DFT results

Cu2ZrTeSe2 in C2/m, hole carriers by HSE06+SOC => Seebeck coefficient at 900 K and a carrier concentration of 1e+18 cm⁻³ 225 μV K⁻¹, Seebeck coefficient at 900 K and a carrier concentration of 1e+19 cm⁻³ 315 μV K⁻¹, Seebeck coefficient at 900 K and a carrier concentration of 1e+20 cm⁻³ 146 μV K⁻¹